Computed values

When Mn at the Pt position (site 1 of 4) in beta-NbPt3 (8.33% Mn substitution) is calculated with v2-sregTM, the electronic density of states near the Fermi level (within about 0.4 eV) is 0.539 states/eV per atom, the spin polarisation of the electronic states near the Fermi level is -14.74 %, the total spin moment per cell is 3.279 μB and the maximum site-projected spin moment is 3.459 μB. We ran SG4 on RhInBi(110) surface [F-43m] (20.5 Å thick film) (remark: doubtful: it includes the strain energy of another functional's geometry) and found that its surface energy per unit area is 0.87 J/m2. When Se substituting for Te (next to 4 Cd) in Cd3HgTe4 [Amm2] (1 in 16) is calculated with hybrid DFT (HSE06) (remark: doubtful: it includes the strain energy of another functional's geometry), the substitution energy is -0.25 eV. We ran DFT-PBEsol on Sc2Ga3AlN6 [C2/m] and found that its harmonic mean of the directional hole effective masses is 1.041 m₀, its GH is 132.6 GPa, its Young's modulus (Voigt–Reuss–Hill average) is 331.8 GPa, its Poisson's ratio (Hill) is 0.251 and its polycrystalline longitudinal sound velocity is 8.314 km s⁻¹. When Ca3Cd4 [Immm] is calculated with BEEF-vdW, the electronic density of states near the Fermi level (within about 0.4 eV) is 0.696 states/eV per atom. We ran HISS on BaOsF6(11-20) surface [R-3m] (11.3 Å thick film) and found that its conduction band minimum below the vacuum level is 4.61 eV. We ran PBEsol+DMFT on Sc2Co3Al [P63/mmc] and found that its maximum dynamically screened moment of a d shell in the paramagnetic state is 0.255 μB, its largest instantaneous d-electron local moment is 1.433 μB and its quasiparticle mass enhancement is 1.426. When the (110) surface of Nb2W6Mo3 [C2/m] (13.2 Å film) is calculated with PET-OMAD-S (machine-learned potential), the surface energy per unit area is 3.27 J/m2. When Ba2Fe3CuGa10 [Cm] is calculated with MGGAC, the electronic density of states near the Fermi level (within about 0.4 eV) is 0.432 states/eV per atom, the spin polarisation of the electronic states near the Fermi level is -32.15 % and the maximum site-projected spin moment is 2.354 μB. When S at the As position (site 2 of 2) in In5P2As3 [F222] (on 1 of 9 sublattice sites) is calculated with MACE-MPA-0 (machine-learned potential), the substitution energy is -0.22 eV. We ran DFT (r2SCAN) on Ti at the Pt position in moncheite (platinum ditelluride) (25% Ti substitution) (remark: doubtful: the average over energy may be far from the value at the Fermi level itself, and can even change the other way) and found that its electronic density of states near the Fermi level (within about 0.4 eV) is 0.333 states/eV per atom. When Ca3Ir2Ga [R-3c] is calculated with DFT-PBEsol, the electronic density of states near the Fermi level (within about 0.4 eV) is 0.493 states/eV per atom. When Bi at the Zn position (site 3 of 4) in BeZn4Te5 [R3m] (on 1 of 16 sublattice sites) is calculated with DFT (r2SCAN) (remark: doubtful: the moment doesn't fit the electron count, so bands are partly filled on this k-mesh), the total spin moment per cell is 0.703 μB and the maximum site-projected spin moment is 0.250 μB. When a neutral V vacancy (16-fold site) in V5Cr [P63/mmc] (36-atom cell, V-rich) is calculated with PET-MAD-S 1.6 (machine-learned potential), the ΔEf is 4.62 eV. When Ti2WGe2 [P4/mbm] is calculated with PET-OMat-S (machine-learned potential), the elastic modulus C44 is 105.6 GPa, the Poisson's ratio (Hill) is 0.264, the polycrystalline longitudinal sound velocity is 5.660 km s⁻¹, the speed of sound (shear waves, polycrystal) is 3.206 km s⁻¹ and the θD^el is 423.7 K. We ran DFT-PBEsol on LaTlSeTe [R3m] and found that its atomic volume is 33.4 Å^3/atom. When VMn2Co [Fm-3m] is calculated with MACE-MPA-0 (machine-learned potential), the atomic volume is 11.8 Å^3/atom. We ran DFT-PBEsol on Ag14MnAu [P-1] and found that its atomic volume is 16.5 Å^3/atom. We ran DFT (LDA) on Sn2TeSe [P4/mmm] (remark: doubtful: the cell and its end members may not have kept one structure) and found that its energy relative to the composition-weighted average of SnTe and SnSe in their Fm-3m forms is 30.25 meV per atom. When Ti3MoCo2Si3 [Amm2] is calculated with DFT (r2SCAN), the electronic density of states near the Fermi level (within about 0.2 eV) is 0.542 states/eV per atom. We ran DFT (r2SCAN) on a neutral Sb antisite on the Ga site (site 1 of 3) in InGa3Al2Sb6 [C2] (36-atom supercell, elemental reference states) and found that its ΔEf is 1.94 eV. We ran BEEF-vdW on the (10-10) surface of TiMoC2 [R-3m] (5.3 Å film) (remark: doubtful: it includes the strain energy of another functional's geometry) and found that its surface energy per unit area is 3.11 J/m2. We ran hybrid DFT (HSE06) on I at the Te position in Na3TeH [P63/mmc] (on 1 of 6 sublattice sites) and found that its calculated largest gap near EF is 3.093 eV and its calculated E_gap (HOMO-LUMO) is 0.000 eV. We ran MACE-MPA-0 (machine-learned potential) on Mn at the Ta position in gamma′-TaCo3 (on 1 of 8 sublattice sites) and found that its substitution energy is 1.35 eV. We ran r²SCAN+rVV10 on the (110) surface of VW8 [I4/mmm] (6.6 Å film) and found that its electronic density of states near the Fermi level (within about 0.2 eV) is 0.843 states/eV per atom. We ran DFT-PBEsol on a (110) film of Ta3W (about 9 Å thick, with V for the outermost W) and found that its work function φ is 4.77 eV. When a 2D form of Bi2Sb2S3Te3 [P2/m] (number of layers: 2) is calculated with PET-MAD-S 1.6+D3(BJ) (machine-learned potential), the energy of cleavage is 0.31 J/m2. When La2Au6Al(11-20) surface [P-3m1] (9.4 Å thick film) is calculated with hybrid DFT (HSE06), the electronic density of states near the Fermi level (within about 0.2 eV) is 0.355 states/eV per atom. When Ba2Sr2ZnHgBi4 [Cm] is calculated with PET-OMat-S+D3(BJ) (machine-learned potential), the formation energy from the elements is -0.70 eV atom⁻¹. We ran HSEsol on Zr4N3(100) surface [I4/mmm] (4.5 Å thick film) and found that its electronic density of states near the Fermi level (within about 0.2 eV) is 0.292 states/eV per atom. We ran DFT (r2SCAN) on a (10-10)-oriented slab of MgSc2SnO6 (≈9-Å-thick layer, indices in the ordered crystal's lattice basis) and found that its conduction band minimum below the vacuum level is 3.81 eV. When Ge at the Al position (site 6 of 7) in GaAl7P3As5 [Pm] (on 1 of 14 sublattice sites) is calculated with DFT (r2SCAN), the cell length a is 9.699 angstrom, the lattice constant b is 3.974 angstrom, the unit-cell parameter c is 9.686 angstrom, the average nearest-neighbor distance at the 4-coordinate dopant site is 2.466 angstrom and the change in average atomic volume is 0.296 %.